Computed values

compound & symmetry & case & theory & result \\
\hline
TiSiO4 & F-43m & - & r2SCAN & mass density 1.887 g cm⁻³; mean NN distance 1.649 Å; lattice constant a 7.897 Å; avg. NN distance at the Ti site (4 neighbors) 1.801 Å \\
LaCuOSe & P4/nmm & -1.5% biaxial strain in the (110) plane & PBEsol & total (electronic + ionic) dielectric constant 19.6 \\
TiNbSi4 & F222 & under uniaxial strain of -0.8% in the [100] direction & PBE & mean density of states in a window of roughly ±0.2 eV centred on EF 0.268 states/eV per atom; energy difference ΔE with respect to the unstrained lattice 0.957 meV atom⁻¹; uniaxial normal stress (compression negative) -2.745 GPa \\
NbW3CN3 & P3m1 & - & PBE & mean atomic volume 10.6 A^3/atom \\